{"compound": "MgPt2In", "space_group": "I4/mmm, #139", "system": "(100)-oriented surface, film 4.2 angstroms in thickness", "method": "DFT-r2SCAN", "mean distance to the nearest neighbour [Å]": 2.666, "distance between the film's outermost nuclei [Å]": 2.731, "shortest distance between two atoms [Å]": 2.644}
{"compound": "Ca2Ag", "space_group": "I4/mmm, #139", "system": "(100)-oriented surface, film 7.3 angstroms in thickness", "method": "DFT-HSE06", "remark": "doubtful", "density of states within about 0.2 eV of the Fermi level [states/eV per atom]": 0.719}